crystal & space group & system & functional & remark & substitution energy [eV] \\
\hline
Ba2MgAl3Ge4 & C222 & Pb dopant on an Al site (5-fold site), on 1 of 9 sublattice sites & r2SCAN & - & 0.80 \\
ordered Cd0.5Hg0.5Te & P3m1 & Au dopant on a Hg site (site 2 of 2), on 1 of 8 sublattice sites & HSE06 & doubtful: it includes the strain energy of another functional's geometry & 0.95 \\
ScAlTiO5 & Cmc2_1 & N dopant on an O site (site 4 of 5), on 1 of 30 sublattice sites & SevenNet-0 (machine-learned potential) & - & 4.67 \\
Cu2HgSnTe4 & I-42m & Ca dopant on a Cu site, on 1 of 8 sublattice sites & r2SCAN & - & -2.18 \\